{"compound": "sodium hydrogen sulfide", "space_group": "P2_1/m, no. 11", "system": "strained +1.8% in shear between [001] and [010]", "method": "GW (G₀W₀@PBE)", "computed band gap [eV]": 5.3}
{"compound": "Au2SnBi", "space_group": "P-6m2, no. 187", "method": "DFT-PBE", "computed band gap [eV]": 0.0}
{"compound": "MnZnOS", "space_group": "P3m1", "system": "-0.75% uniaxial strain along [0001]", "method": "SevenNet-l3i5 (machine-learned potential)", "volume [Å³/atom]": 17}
{"compound": "cubic LAO", "space_group": "Pm-3m, no. 221", "system": "-2% equibiaxial strain in (001)", "method": "DFT-PBE", "density [g/cm³]": 6.572, "mean distance to the nearest neighbour [Å]": 2.036, "shortest distance from O to its first shell of neighbours [Å]": 1.868, "longest distance from O to its first shell of neighbours [Å]": 1.936, "strain normal to the (001) plane [%]": 1.562, "experimental value": "unstrained LaAlO3 (perovskite, R-3c): density = 6.532 g/cm³ (from unit-cell volume)"}